Simulation summary

| crystal | symmetry | method | remark | total magnetic moment per atom [μ_B/atom] |
|---|---|---|---|---|
| NaErCl4 | P2/c | DFT (PBE) | 4f moments left out | 0.00 |